First-principles data

Q: What does HSE06-D3(BJ)//r2SCAN+rVV10 give for the reaction N-H* + MoO2Cl2 → N-MoO2Cl* + HCl at a full inhibitor layer of butyltrihydroxysilane (bound by Si(nBu)(OH)3 + NH2* → SiC4H11O3* + NH3; 3.4 per nm²) on NH₂/NH-terminated amorphous Si₃N₄ (4.3 NH₂/nm², 4.3 NH/nm²) (simulation cell cross-section 1.16 nm²) (remark: not checked against measurements; an unconfirmed saddle; its edge-sharing tetrahedra may be unusually reactive; one patch of a glass that a learned potential made; the slab has a lower form)?
A: The TS energy relative to separated reactants is 1.61 eV and the energy barrier with respect to the adsorbed state is 2.19 eV.

Q: What does RPBE//r2SCAN+rVV10 give for the reaction MoF6 → MoF4* + F* + F* (in which further bonds part too) on bare W(110) (1.13 nm² cell) (remark: not checked against measurements; other bonds change too)?
A: The ΔE_rxn (separated reactants → adsorbed products, surface annealed) is -3.34 eV.

Task: estimate the r2SCAN ΔSCF on r2SCAN+rVV10 geometries result for a surface O atom (bonded to 3 Hf, and to Mo of the adsorbate; 1.1 Å below the adsorbate-free surface's top heavy atom) beside the adsorbed product of the step O-H* + MoOCl4 → O-MoOCl3* + HCl on hydroxylated monoclinic HfO2(-111), with 2.3 terminal OH and 2.3 bridging OH per nm² (coverage 0.76 per nm²) (remark: its lab check passed, but had no case like this; the product may have lower forms).
Answer: E_B(O 1s) (adsorbate-free surface E_vac = 0, calibrated to one experimental line) 535.23 eV, O 1s CLS relative to the substrate component 0.03 eV, O 1s core-level shift excluding final-state screening, relative to the same line of the substrate 0.13 eV and final-state (screening) contribution to the O 1s binding energy shift from the substrate line -0.10 eV

Q: What does PBEsol ΔSCF on r2SCAN+rVV10 geometries give for a Zr atom (bonded to 4 Cl, and to Co and 2 Si of the surface) of intact adsorbed ZrCl4 on adsorbate-free (111) surface of CoSi₂ with Si/Co/Si as its top three atomic layers (adsorbed at a surface density of 0.91 × 10¹⁴ per cm²) (remark: its lab check passed, but had no case like this; its calibration, in a metal, may not carry over; at best metastable, as a reacted form is lower; less sure for a transition metal in a compound)?
A: The binding energy of the Zr 3d5/2 photoemission line (zero at the Fermi level, calibrated using one measured line) is 180.50 eV.

Task: estimate the PBE0-D3(BJ)//ωB97X-D3(BJ) result for the gas-phase dissociative ionization e⁻ + SiH(NMe2) → Si(NMe2)⁺ + H + 2 e⁻ (remark: not checked against measurements).
Answer: thermochemical reaction threshold ΔE(0 K) 9.58 eV

Q: What does PBE0-D3(BJ)//ωB97X-D3(BJ) give for the gas-phase dissociation W(CO)4(OH2) → W(CO)4 + H2O (remark: not checked against measurements)?
A: The bond dissociation energy (BDE) at 0 K is 1.13 eV.

Task: estimate the ωB97M-V//ωB97X-D3(BJ) result for gaseous MoMeCl3 (name: trichloro(methyl)molybdenum).
Answer: weight of Mo-centered 4d orbitals in the vertical-ionization hole orbital 68 %, weight of Cl-centered 3p orbitals in the vertical-ionization hole orbital 26 % and RMS radius of the vertically ionized orbital 1.6 angstrom

Q: What does r2SCAN+rVV10 give for the reaction I* + H* → HI(g) (recombinative desorption) at neighbouring atoms of two dimers in one row (Si-I and Si-H) on otherwise uncovered silicon (001) surface with 2×1 periodicity (periodic surface cell, 2.36 nm²) (remark: not checked against measurements; a bare dimer is flat rather than buckled in some state; the reference surface relaxed to a lower form)?
A: The ΔE_rxn (separated products) is 2.89 eV.

Task: estimate the r2SCAN+rVV10 result for an isolated slab with 8 metal-atom layers built from bulk ferroelectric Pca21 ZrO₂ in the (011) orientation (polar axis: c, cell area: 38 Å², adsorbed H₂O: 2 per face, H⁺ moved from positive to negative face: 1) (remark: not checked against measurements).
Answer: σ_surf along the 5.27 Å cell vector (tension-positive convention) -0.63 N/m, τ_⊥ (surface stress normal to the 5.27 Å cell edge, tension positive) 1.46 N/m and abs. shear surface stress (along the 5.27 Å cell axis) 0.17 N/m

Task: estimate the r2SCAN+rVV10 result for the ligand transfer Cl* + H(Me2amd) → Me2amd* + HCl (Me2amd = N,N'-dimethylacetamidinate), which hands Me2amd to a top Mg atom (originally bonded to 5 Cl) on MgCl₂ surface with (101̄4) orientation (1.56 nm^2 surface supercell) (remark: the saddle may be that of another motion).
Answer: Bader charge of the reacting Mg atom at the transition state 1.74 e, Bader charge of the reacting Cl atom at the transition state -0.44 e and Bader charge of the reacting H atom at the transition state 0.38 e

Q: What does rev-vdW-DF2 give for adsorbed AlF on Al/Ni-terminated NiAl(110) (remark: this method missed its lab check)?
A: The binding energy to the surface (negative if bound) is -2.16 eV and the formation energy E_f with respect to solid aluminum and gaseous HF and H₂ is -2.11 eV.

Q: What does ωB97M-V//ωB97X-D3(BJ) give for gaseous RuOCl (name: chlorooxoruthenium) (remark: not checked against measurements)?
A: The vertical photodetachment energy of the anion is 3.06 eV.

Q: What does r2SCAN give for an In atom (bonded to 6 O; to 5 O without the defect; 3.77 Å from the defect) at an O vacancy holding one H (charge -1; as H on metal; the missing O was bonded to 2 In, 1 Ga and 1 Zn; nearest metals In at 1.6 Å, In at 2.0 Å, Zn at 2.2 Å, Ga at 3.3 Å and Ga at 3.4 Å) in glassy InGaZnO₄ (remark: such values missed their lab check, which had only other elements; a learned potential made the glass; metals trap two of the electrons, and in HSE06 such forms are almost never as stable as charge +1)?
A: The ¹¹⁵In C_Q is 274 MHz and the η_Q is 0.29.

Task: estimate the r2SCAN result for polar orthorhombic (Pca21) Hf0.5Zr0.5O2 with La on 6.25% of the cation sites and compensating vacancies on 1.56% of the O sites ((001) film at -2% biaxial strain, one quasi-random Hf15Zr15La2O63 cell, single domain, axis 1 the long one and 3 along the polarization as counted from fluorite) (remark: not checked against measurements).
Answer: stiffness tensor element c11 403 GPa, stiffness tensor element c22 361 GPa, stiffness tensor element c33 396 GPa, stiffness tensor element c23 144 GPa, stiffness tensor element c13 134 GPa and stiffness tensor element c12 169 GPa

Task: estimate the rev-vdW-DF2 result for the decomposition step of surface-bound cyclic C(CH₂CH₃)CH₂CH₂CH₂CH₂CH to cyclic C(CH₂CH₃)CH₂CH₂CH₂CHCH plus adsorbed H on Ru(0001) (remark: not checked against measurements).
Answer: reaction energy relative to isolated adsorbed species, without coadsorbate interactions -0.64 eV

Task: estimate the r2SCAN on r2SCAN+rVV10 geometries result for the reaction Si-C + H2O → Si-OH + H-C of one molecule with one Si-C bond in a-SiCN:H with 39 at.% H (modeled as Si₃₆N₂₂C₂₈H₅₄) (for a single site chosen for its low-energy transition state, bond length 1.91 Å, the Si under attack bound to 1 N and 3 C and the departing C to 4 Si, Si–C–Si angles to the bond 99°, 102° and 108°) (remark: not checked against measurements; the glass is a bond-switching model).
Answer: energy of the molecular precursor state relative to the gas-phase molecule plus the empty glass -0.04 eV

Task: estimate the r2SCAN+rVV10//rev-vdW-DF2 result for the decomposition step of surface-bound cyclic CH₂CH₂CH₂CH₂CH to cyclic CH₂CH₂CH₂CHCH plus adsorbed H on Rh(111) (remark: not checked against measurements; the slab's lower magnetic state isn't used).
Answer: reaction energy relative to isolated adsorbed species, without coadsorbate interactions -0.59 eV

Task: estimate the r2SCAN result for an O atom (bonded to 1 In and 3 Zn; 3.64 Å from the defect) at interstitial H (charge -1; as a hydroxyl; nearest metals Zn at 2.3 Å, Zn at 2.4 Å, Zn at 2.5 Å, Zn at 2.7 Å and Zn at 2.9 Å) in amorphous indium zinc oxide with an atomic In:Zn ratio of 1:3 (remark: not checked against measurements; a learned potential made the glass; it may ionize in a larger cell; metals trap two of the electrons, and in HSE06 such forms are almost never as stable as charge +1; includes a lasting rearrangement of the glass; without the cell's charged background, about 0.2 eV higher per unit of positive charge; with the core hole its sign may differ).
Answer: initial-state O 1s core-level binding energy shift relative to the O average in the defect-free film -0.04 eV and O 1s binding energy shift without final-state effects, relative to the same atom in the absence of the defect -0.01 eV

Task: estimate the LAK + Boltzmann transport with a constant mean free path result for AgCd (Pm-3m) (r2SCAN structure) (remark: the same calculation in r2SCAN missed its lab check; the lattice has imaginary phonons at 295 K in one or more functionals; the mean Hall coefficient's sign depends on the scattering that is assumed).
Answer: ordinary R_H at 295 K (low-field limit, negative if electron-like) 0.541 ×10⁻¹⁰ m³/C

Q: What does r2SCAN give for the Zr_Si defect in low quartz (silica) (lowest-energy configuration for each charge state) (remark: not checked against measurements)?
A: The minimum principal component of the elastic dipole tensor for q = 0 (positive = expansive) is 0.3 eV, the intermediate eigenvalue of the elastic dipole tensor in charge state 0 (positive for lattice expansion) is 5.2 eV and the largest principal value of the elastic dipole tensor in charge state 0 (positive for lattice expansion) is 10.3 eV.

Q: What does r2SCAN+rVV10 give for perovskite BaTiO3 with 2 Al for Ti and 1 O vacancy in 8 formula units (lowest arrangement found, stress-free, space group P4mm) (remark: not checked against measurements)?
A: The theoretical E_g is 2.36 eV.

Task: estimate the HSE06 result for an N vacancy with added F near the interface of pseudomorphic Al0.25Ga0.75N on GaN(0001) (Ga-face GaN(0001)/Al₀.₂₅Ga₀.₇₅N, interface no. 1, 1.6 Å on the GaN side) (remark: one site in one model).
Answer: spin-only total magnetic moment of the supercell, charge state +1 1 μ_B, shortest interatomic distance from the F atom to a bonded neighbour, Ga, charge state +1 2.049 angstrom, Q(F) from IAO analysis, charge state +1 -0.43 e and highest Hirshfeld atomic spin density, on Ga, q = +1 0.34 μ_B

Task: estimate the DD-RSH-CAM result for the Ir_Al defect in alpha-alumina (remark: this charge state isn't settled).
Answer: nearest-neighbour Ir–O distance, charge state 0 2.01 angstrom, magnitude of the Ir displacement from its lattice site for defect charge 0 0.08 angstrom, nearest-neighbour Ir–O distance, charge state -1 2.04 angstrom, magnitude of the Ir displacement from its lattice site for defect charge -1 0.03 angstrom, nearest-neighbour Ir–O distance, charge state -4 1.93 angstrom and magnitude of the Ir displacement from its lattice site for defect charge -4 0.98 angstrom

Q: What does LC-ωPBE-D3(BJ)/SMD//B3LYP-D4 give for the aqueous cleavage of the Si-O bond of Si(OH)F2-OSiH3 (a cluster model of SiO2) by water (helped by acetic acid) (3 further explicit waters, etchant at 1 mol/L, associative path) (remark: this method missed its lab check)?
A: The ΔG(separated reactants → reactant complex) at 25 °C is 13.5 kJ mol⁻¹, the free energy of the Si–O bond-forming transition state TS1 relative to the isolated reactants at 25 °C is 35.3 kJ mol⁻¹, the ΔG of the first intermediate (adduct) vs. separated reactants at 25 °C is 15.2 kJ mol⁻¹, the ΔG(TS2, 2 H transfers) vs. separated reactants at 25 °C is 26.9 kJ mol⁻¹, the Gibbs free energy of the second intermediate (adduct) relative to the separated reactants at 25 °C is 24.4 kJ mol⁻¹ and the ΔG(separated reactants → H-transfer TS3) at 25 °C is 36.9 kJ mol⁻¹.